## NbPt<sub>12</sub>Sn<sub>3</sub> (space group P4/mmm)
r2SCAN meta-GGA results
calculated band gap with SOC: 0.00 eV

## Pd<sub>6</sub>PtAg<sub>2</sub> (space group C2/m)
r2SCAN meta-GGA results
calculated band gap with SOC: 0.00 eV

## Ca3Ni2Sn3 (space group Cmcm)
r2SCAN meta-GGA results
calculated band gap with SOC: 0.00 eV

## CaMg<sub>3</sub>Sn<sub>2</sub> (space group C2/m)
r2SCAN meta-GGA results
calculated band gap with SOC: 0.00 eV

## NiPd<sub>5</sub>Te (space group P4/mmm)
r2SCAN meta-GGA results
calculated band gap with SOC: 0.00 eV

## Ba<sub>3</sub>In<sub>2</sub>Sn<sub>4</sub> (space group C2/m)
HSE06 hybrid DFT results
calculated band gap with SOC: 0.00 eV

## Hg<sub>2</sub>GeSe (space group Pmn2<sub>1</sub>)
HSE06 hybrid DFT results
calculated band gap with SOC: 0.00 eV

## Hf<sub>2</sub>Al<sub>6</sub>Ge (space group C2/m)
r2SCAN meta-GGA results
calculated band gap with SOC: 0.00 eV

## Ag<sub>4</sub>AuSb (space group Pm)
HSE06 hybrid DFT results
calculated band gap with SOC: 0.00 eV

## LaPt<sub>3</sub>Ga<sub>2</sub> (space group P6/mmm)
r2SCAN meta-GGA results
calculated band gap with SOC: 0.00 eV

## MoMnPt<sub>14</sub> (space group P4/mmm)
r2SCAN meta-GGA results
calculated band gap with SOC: 0.00 eV

## VFe<sub>6</sub>Sn (space group P4/mmm)
r2SCAN meta-GGA results
calculated band gap with SOC: 0.00 eV

## NaCl-type lanthanum antimonide
HSE06 hybrid DFT results
calculated band gap with SOC: 0.00 eV
experiment: band gap = 0 eV (NaCl type, a metal, no gap)

## BaGa<sub>4</sub>AmO<sub>8</sub> (space group Imm2)
r2SCAN meta-GGA results
calculated band gap with SOC: 0.00 eV

## MnPd<sub>5</sub>Bi (space group P4/mmm)
r2SCAN meta-GGA results
calculated band gap with SOC: 0.00 eV

## HfZr2Ni4P4 (space group Pm)
HSE06 hybrid DFT results
calculated band gap with SOC: 0.00 eV